Simulation summary

## CdCl2-type cobalt(II) chloride [R-3m], nanosheet, 1-layer-thick film
LDA+U results
net moment: 1.00 μB/atom

## NbWCN [P3m1]
r2SCAN meta-GGA results
lattice constant a: 2.931 Å
lattice constant c: 5.747 Å
density: 11.76 g/cm³
mean distance to the nearest neighbour: 2.193 Å
shortest distance between two atoms: 2.162 Å